## Cr3N4Nb4W [No. 38], neutral Cr vacancy defect (14-fold site), 24-atom cell, from the pure elements
PBEsol results
formation energy: 3.24 eV

## Ag3AuS2 [No. 15]
HSE06 results
calculated largest energy gap near the Fermi level: 1.596 eV
calculated energy separation between the highest filled and lowest empty states: 1.596 eV

## O2ScSn(11-20) surface [No. 166], 8.0 Å film
PBEsol results
E_surf: 1.08 J/m²

## Hf3MnSc3Se2 [No. 189]
SCAN+rVV10 results
density of states within about 0.4 eV of the Fermi energy: 0.917 states/eV per atom

## InAl3As3Sb [P3m1]
PBEsol results
elastic modulus C13: 32.47 GPa
elastic modulus C33: 127.3 GPa
elastic modulus C44: 25.34 GPa
VRH Poisson's ratio: 0.283
theoretical Vickers hardness (H_v, empirical model): 4.750 GPa
longitudinal acoustic velocity (polycrystalline average): 4.866 km s⁻¹

## CoMoRuTi3 [No. 99], Fe substitutional on Mo, 1 in 4
PBEsol results
substitutional energy: -0.75 eV

## MgO4V2 [No. 141], W substitutional on vanadium, 1 in 8
PBEsol+U results
density of states within about 0.4 eV of the Fermi energy: 0.203 states/eV per atom
spin polarisation near the Fermi level: -4.67 %
total magnetic moment per cell: 1.519 μB
largest atomic spin magnetic moment: 2.259 μB

## Cl4Cs2I2Nb(100) surface [No. 139], 15.4 Å film
PBEsol results
density of states within about 0.2 eV of the Fermi energy: 1.198 states/eV per atom

## Fe2GaNi(100) surface [No. 139], 3.5 Å film
PET-OMat-S (machine-learned potential) results
E_surf: 1.94 J/m²

## Ra2FeTaO6 [Fm-3m], neutral O vacancy, 40-atom cell
MS1 results
remark: not the ground state; doubtful
calculated largest energy gap near the Fermi level: 0.274 eV

## TiCuAg3Al [Amm2]
LAK results
remark: doubtful: it includes the strain energy of another functional's geometry
formation energy referenced to the Cmmm phases of TiCu4Al and TiAg4Al: 50.33 meV per atom

## AuCa2Pt [No. 38], neutral antisite Ca on the Au sublattice, 24-atom cell
PBEsol results
density of states within about 0.4 eV of the Fermi energy: 0.447 states/eV per atom

## LiMgPtSb(110) surface [No. 216], 6.9 Å film
rMS-RPBEl results
vacuum work function: 2.33 eV

## Ta3Mo3C4 [P4mm]
PET-OMat-S (machine-learned potential) results
elastic modulus C44: 73.07 GPa
VRH Poisson's ratio: 0.320
longitudinal acoustic velocity (polycrystalline average): 5.950 km s⁻¹
shear sound speed (polycrystalline): 3.061 km s⁻¹
θ_D from the mean sound velocity: 442.0 K

## ClCuSe2 [No. 14]
PET-OMat-S+D3(BJ) (machine-learned potential) results
volume per atom: 22.6 A^3/atom

## F3SeSr3 [No. 148], neutral F vacancy defect, 28-atom cell, from the pure elements
PBEsol results
formation energy: 6.17 eV

## lithium arsenide [No. 194], neutral interstitial Ar atom, 24-atom cell, As-rich
HSE06 results
remark: doubtful: it includes the strain energy of another functional's geometry
formation energy: 2.62 eV

## Cu3S2Sc3Se4 [No. 8]
r2SCAN results
volume per atom: 19.9 A^3/atom

## Al5InSc6 [No. 71], neutral Sc vacancy defect (next to 6 Al, 2 In and 6 Sc), 24-atom cell, from the pure elements
PET-OMAD-S (machine-learned potential) results
formation energy: 1.17 eV

## Mo2NbTe8W [No. 187], I substitutional on Te (site 4 of 4), 1 in 32
r2SCAN+rVV10 results
lattice constant a: 3.583 Å
cell parameter along the c axis: 28.11 Å
mean dopant-site bond length (CN = 3): 2.771 Å
ΔV_atom/V_atom: -0.184 %

## Ga2NSc6 [No. 225], Al substitutional on Ga, 1 in 8
PBEsol results
density of states within about 0.4 eV of the Fermi energy: 0.831 states/eV per atom

## Mg4Rh5Sc(110) surface [No. 123], 8.8 Å film
r2SCAN results
average nearest-neighbor distance: 2.645 Å
film thickness measured between the outermost atomic centers: 6.859 Å
shortest nearest-neighbor distance: 2.606 Å

## As2GeRb2 [No. 72], S substitutional on As, 1 in 12
r2SCAN results
calculated largest energy gap near the Fermi level: 0.500 eV
calculated energy separation between the highest filled and lowest empty states: 0.500 eV

## Ca2CdI6 [No. 162], sheet, 1 layer
TASK results
conduction band minimum below the vacuum level: 3.04 eV